Calculated properties

- Li$_2$RhGa (F-43m), biaxial ε$_∥$ = -2.4%, (001) plane: GGA-PBEsol electronic density of states near the Fermi level (within about 0.2 eV) 0.327 states/eV per atom, mean carrier speed at the Fermi energy 7.638 10⁵ m/s, mean in-plane normal stress in the tension-positive convention -2.103 GPa
- LaRhSi2 (Cmcm), -1% uniaxial strain along [010]: GGA-PBEsol electronic density of states near the Fermi level (within about 0.2 eV) 0.537 states/eV per atom, strain energy E$_s$ 0.893 meV per atom, longitudinal stress in uniaxial tension (+) or compression (−) -1.527 GPa